cubic CaTeF6 (Fm-3m) / HSE / mean atomic volume 20.4 Å^3/atom
Hf5Te (C2/m) / HSE / theoretical bandgap 0.00 eV
trigonal WMoPtAl9 (P312) / MACE-MPA-0 (machine-learned potential) / C44 75.33 GPa / Poisson's ratio (Voigt–Reuss–Hill average) 0.301 / longitudinal sound speed in the polycrystalline material 6.112 km s⁻¹ / transverse elastic wave velocity in the polycrystal 3.259 km s⁻¹ / θ_D from elastic constants 438.3 K
hexagonal Cd2SrBr6 (P-62m) / AM05 (remark: doubtful) / directional harmonic mean hole mass ⟨1/m_h*⟩⁻¹ 1.522 m_0
BaSrCdSb2 (Cmc21) / HSE / mean atomic volume 35.7 Å^3/atom
V2Pd (P4/nmm), at 4 GPa / GGA-PBEsol / theoretical bandgap 0.00 eV
monoclinic ordered InCl0.4Br0.6 (C2/m) / optB88-vdW / mean atomic volume 35.2 Å^3/atom
monoclinic MgHgZnCdTe4 (Cm), -3% equibiaxial strain in (010) / GGA-PBEsol / lowest zone-center optical phonon frequency (negative if imaginary) 22.17 cm-1